Computed values

tetragonal CeTeCl(001) surface (P4/nmm, no. 129), film 8.1 angstroms in thickness by r2SCAN meta-GGA => work function 5.46 eV